Simulation summary

Compound, System, Theory, Remark, Result
a free-standing (112) film of 10 cation layers cut from tetragonal (P42/nmc) HfO2, "indexed on a 3.6 × 3.6 × 5.2 Å cell, bare", one-shot HSE06 on r2SCAN+rVV10 orbitals and geometries, "not checked against measurements; the film left that phase as it relaxed, and what it became depends on the search", "excess energy per surface area (mean of both faces, relative to the crystal) 1.313 J/m²; energy relative to the bulk monoclinic (P21/c) phase 453.4 meV per cation"
Pca2_1 Hf0.5Zr0.5O2 (100) slab in vacuum (4 cation layers), "[001] polar axis, layer-by-layer Hf/Zr ordering, in-plane lattice vectors relaxed, as-cut reference areas, adsorbate-free, faces assigned by as-cut polarity", PBEsol on r2SCAN+rVV10 geometries, "not checked against measurements; the film left that phase as it relaxed, and what it became depends on the search", "excess energy per surface area (mean of both faces, relative to the crystal) 1.013 J/m²; energy relative to the bulk monoclinic (P21/c) phase 458.3 meV per cation; vacuum level at the polarization's positive face minus that at its negative face 0.01 eV"
"slab model of the monoclinic ZrO2 (-101) surface (P21/c, free-standing, 3 cation layers)", bare surfaces, r2SCAN+rVV10, "not checked against measurements; the film left that phase as it relaxed, and what it became depends on the search", "excess energy per surface area (mean of both faces, relative to the crystal) 1.495 J/m²; energy relative to the bulk monoclinic (P21/c) phase 1100.2 meV per cation; magnitude of the difference between its faces' vacuum levels 0.00 eV"